Compound, Symmetry, Functional, Result
AlWO5, P-3, r2SCAN+rVV10, theoretical minimum direct band gap 1.07 eV
IrAlH6, P312, HSE06, theoretical minimum direct band gap 5.06 eV; theoretical E_g^SOC 3.83 eV